First-principles data

mBJ gives alpha-manganous sulfate (magnetic ordering: ferromagnetic) a maximum site-projected spin moment of 4.637 μB. Measurements on MnSO4 (orthorhombic, Cmcm) find an ordered moment of 4.8 μB (for Mn, 4.2 K).